First-principles data

- Ga4La3Cl (#140), r²SCAN geometry: r²SCAN + SOC ballistic conductance per unit area across the (001) plane 0.228 ×10¹⁵ S/m², ballistic conductance per unit area across the (100) plane 0.194 ×10¹⁵ S/m², ballistic conductance per unit area across the (110) plane 0.184 ×10¹⁵ S/m², ballistic conductance per unit area across the (101) plane 0.223 ×10¹⁵ S/m², ballistic conductance per unit area across the (111) plane 0.211 ×10¹⁵ S/m²
- L12 Ir3Zr: DFT-r2SCAN (remark: not checked against measurements) ballistic conductance per unit area across the (001) plane 0.905 ×10¹⁵ S/m², ballistic conductance per unit area across the (110) plane 0.879 ×10¹⁵ S/m², ballistic conductance per unit area across the (111) plane 0.889 ×10¹⁵ S/m², ⟨G/A⟩ in the ballistic limit, averaged over all plane normals 0.892 ×10¹⁵ S/m²
- Lu3BC3 (Cmcm), r2SCAN structure, axes a < b < c: DFT-PBEsol ballistic conductance per unit area across the (001) plane 0.171 ×10¹⁵ S/m², ballistic conductance per unit area across the (100) plane 0.162 ×10¹⁵ S/m², ballistic conductance per unit area across the (010) plane 0.172 ×10¹⁵ S/m², ballistic conductance per unit area across the (110) plane 0.177 ×10¹⁵ S/m², ballistic conductance per unit area across the (101) plane 0.168 ×10¹⁵ S/m², ballistic conductance per unit area across the (011) plane 0.174 ×10¹⁵ S/m²
- CrB-type NbB: LAK (remark: not checked against measurements) ballistic conductance per unit area across the (111) plane 0.503 ×10¹⁵ S/m², ⟨G/A⟩ in the ballistic limit, averaged over all plane normals 0.520 ×10¹⁵ S/m²
- PtLaSi2 (#63), structure optimized with r2SCAN, axes chosen so that b > a > c: DFT-PBEsol ballistic conductance per unit area across the (111) plane 0.490 ×10¹⁵ S/m²
- Mo (Im-3m), r2SCAN structure: DFT-r2SCAN ballistic conductance per unit area across the (001) plane 1.24 ×10¹⁵ S/m², ballistic conductance per unit area across the (110) plane 1.16 ×10¹⁵ S/m², ballistic conductance per unit area across the (111) plane 1.21 ×10¹⁵ S/m²
- eta-Sn4Au (#68), structure optimized with r2SCAN, axes chosen so that b > a > c: DFT-PBEsol ballistic conductance per unit area across the (111) plane 0.566 ×10¹⁵ S/m²
- YPt2Si2 (I4/mmm), r2SCAN structure: LAK ballistic conductance per unit area across the (001) plane 0.728 ×10¹⁵ S/m², ballistic conductance per unit area across the (100) plane 0.620 ×10¹⁵ S/m², ballistic conductance per unit area across the (110) plane 0.602 ×10¹⁵ S/m², ballistic conductance per unit area across the (101) plane 0.654 ×10¹⁵ S/m², ballistic conductance per unit area across the (111) plane 0.623 ×10¹⁵ S/m²
- LiB (#194), r²SCAN geometry: LAK (remark: the lattice has imaginary phonons at 295 K in one or more functionals) ballistic conductance per unit area across the (0001) plane 0.762 ×10¹⁵ S/m², ballistic conductance per unit area across the (10-10) plane 0.197 ×10¹⁵ S/m², ballistic conductance per unit area across the (11-20) plane 0.201 ×10¹⁵ S/m², ballistic conductance per unit area across the (10-11) plane 0.575 ×10¹⁵ S/m²
- beta-PdH, r²SCAN geometry: DFT-PBEsol (remark: the lattice has imaginary phonons at 295 K in one or more functionals) ballistic conductance per unit area across the (001) plane 0.852 ×10¹⁵ S/m², ballistic conductance per unit area across the (110) plane 0.851 ×10¹⁵ S/m², ballistic conductance per unit area across the (111) plane 0.824 ×10¹⁵ S/m²
- L21 AlHfPd2: DFT-r2SCAN (remark: not checked against measurements; the lattice has imaginary phonons at 295 K in one or more functionals) ballistic conductance per unit area across the (001) plane 0.595 ×10¹⁵ S/m², ballistic conductance per unit area across the (110) plane 0.674 ×10¹⁵ S/m², ballistic conductance per unit area across the (111) plane 0.725 ×10¹⁵ S/m², ⟨G/A⟩ in the ballistic limit, averaged over all plane normals 0.673 ×10¹⁵ S/m²
- B20 AlPt: DFT-HSE06 (remark: not checked against measurements) ballistic conductance per unit area across the (001) plane 0.195 ×10¹⁵ S/m², ballistic conductance per unit area across the (110) plane 0.189 ×10¹⁵ S/m², ballistic conductance per unit area across the (111) plane 0.195 ×10¹⁵ S/m², ⟨G/A⟩ in the ballistic limit, averaged over all plane normals 0.193 ×10¹⁵ S/m²
- Pd2YSi2 (#139), r²SCAN geometry: LAK ballistic conductance per unit area across the (001) plane 0.822 ×10¹⁵ S/m², ballistic conductance per unit area across the (100) plane 0.560 ×10¹⁵ S/m², ballistic conductance per unit area across the (110) plane 0.543 ×10¹⁵ S/m², ballistic conductance per unit area across the (101) plane 0.623 ×10¹⁵ S/m², ballistic conductance per unit area across the (111) plane 0.569 ×10¹⁵ S/m²
- α-MoSi2 (I4/mmm), r2SCAN structure: DFT-r2SCAN ballistic conductance per unit area across the (001) plane 0.120 ×10¹⁵ S/m², ballistic conductance per unit area across the (100) plane 0.108 ×10¹⁵ S/m², ballistic conductance per unit area across the (110) plane 0.113 ×10¹⁵ S/m², ballistic conductance per unit area across the (101) plane 0.126 ×10¹⁵ S/m², ballistic conductance per unit area across the (111) plane 0.121 ×10¹⁵ S/m²
- ScNi2Ga (Fm-3m): TASK (remark: not checked against measurements) ballistic conductance per unit area across the (001) plane 0.758 ×10¹⁵ S/m², ballistic conductance per unit area across the (110) plane 0.864 ×10¹⁵ S/m², ballistic conductance per unit area across the (111) plane 0.933 ×10¹⁵ S/m², ⟨G/A⟩ in the ballistic limit, averaged over all plane normals 0.859 ×10¹⁵ S/m²
- PdSn4 (Ccce), r2SCAN structure, axes c < a < b: DFT-r2SCAN ballistic conductance per unit area across the (111) plane 0.396 ×10¹⁵ S/m²
- CuSe2 (#58), structure optimized with r2SCAN, axes chosen so that b > a > c: DFT-r2SCAN ballistic conductance per unit area across the (111) plane 0.563 ×10¹⁵ S/m²
- Sc3Ni4Si4 (Immm), r2SCAN structure, axes a < b < c: LAK ballistic conductance per unit area across the (111) plane 0.363 ×10¹⁵ S/m²
- CsCl-type GaRu, r²SCAN geometry: LAK ballistic conductance per unit area across the (001) plane 1.22 ×10¹⁵ S/m², ballistic conductance per unit area across the (110) plane 1.29 ×10¹⁵ S/m², ballistic conductance per unit area across the (111) plane 1.30 ×10¹⁵ S/m²
- Mg3FeAl9Si5 (P-62m), r2SCAN structure: DFT-HSE06 ballistic conductance per unit area across the (0001) plane 0.222 ×10¹⁵ S/m², ballistic conductance per unit area across the (10-10) plane 0.237 ×10¹⁵ S/m², ballistic conductance per unit area across the (11-20) plane 0.242 ×10¹⁵ S/m², ballistic conductance per unit area across the (10-11) plane 0.239 ×10¹⁵ S/m²
- Pd2Nb (#71): LAK (remark: not checked against measurements) ballistic conductance per unit area across the (111) plane 0.993 ×10¹⁵ S/m², ⟨G/A⟩ in the ballistic limit, averaged over all plane normals 0.872 ×10¹⁵ S/m²
- La2Zn17 (R-3m), r2SCAN structure: DFT-r2SCAN ballistic conductance per unit area across the (0001) plane 0.350 ×10¹⁵ S/m², ballistic conductance per unit area across the (10-10) plane 0.343 ×10¹⁵ S/m², ballistic conductance per unit area across the (11-20) plane 0.338 ×10¹⁵ S/m², ballistic conductance per unit area across the (10-11) plane 0.346 ×10¹⁵ S/m²
- Ru2LuSi2 (#139), r²SCAN geometry: DFT-PBEsol ballistic conductance per unit area across the (001) plane 0.682 ×10¹⁵ S/m², ballistic conductance per unit area across the (100) plane 0.538 ×10¹⁵ S/m², ballistic conductance per unit area across the (110) plane 0.507 ×10¹⁵ S/m², ballistic conductance per unit area across the (101) plane 0.567 ×10¹⁵ S/m², ballistic conductance per unit area across the (111) plane 0.512 ×10¹⁵ S/m²
- ScAuAl (P-62c), r2SCAN structure: DFT-PBEsol ballistic conductance per unit area across the (0001) plane 0.378 ×10¹⁵ S/m², ballistic conductance per unit area across the (10-10) plane 0.193 ×10¹⁵ S/m², ballistic conductance per unit area across the (11-20) plane 0.187 ×10¹⁵ S/m², ballistic conductance per unit area across the (10-11) plane 0.319 ×10¹⁵ S/m²